DFT results

Task: estimate the r2SCAN+rVV10 result for kesterite-type Cu2ZnSiTe4.
Answer: increase in Raman shift of the highest-energy Raman-allowed mode under a linear compression of 1% 11.5 1/cm